First-principles data

| formula | symmetry | system | theory | remark | migration energy for three-dimensional diffusion [eV] | highest transition-state energy among the impurity hops, referenced to the ground-state impurity–vacancy complex [eV] |
|---|---|---|---|---|---|---|
| hexagonal NbSi2 | P6222 | vacancy-mediated migration of antimony, on the Si sublattice, in a pair with one Si vacancy | RPBE on r2SCAN geometries | not checked against measurements; activation energies built on it missed their lab check | 1.14 | 0.77 |